{"compound": "rhombohedral La4AuAg2Ga", "space_group": "R-3m, #166", "method": "PET-OMAD-S (machine-learned potential)", "formation energy [eV per atom]": -0.56}
{"compound": "V5Ir", "space_group": "Cmmm", "method": "PET-MAD-S 1.6 (machine-learned potential)", "lowest optical phonon at the zone centre (negative if imaginary) [cm⁻¹]": 135.0}
{"compound": "TiTa5Al2C4", "space_group": "P-3m1", "method": "PET-MAD-S 1.6 (machine-learned potential)", "bulk modulus [GPa]": 150}
{"compound": "orthorhombic K2VCl3F", "space_group": "Immm, #71", "system": "(010) facet, 12.2 Å slab", "method": "LDA+U", "remark": "not the ground state", "ionization potential [eV]": 3.66}